Computed values

1. indium aluminum phosphide InAl₃P₄ (#215), cadmium atom occupying an aluminum lattice site, ordered alloy: DD-RSH-CAM distance from the Cd atom to its nearest neighbour, P (charge +1) 2.56 Å, displacement of the Cd atom from the lattice site (charge +1) 0.02 Å, distance from the Cd atom to its nearest neighbour, P (charge 0) 2.52 Å, displacement of the Cd atom from the lattice site (charge 0) 0.07 Å, distance from the Cd atom to its nearest neighbour, P (charge -1) 2.54 Å, displacement of the Cd atom from the lattice site (charge -1) 0.01 Å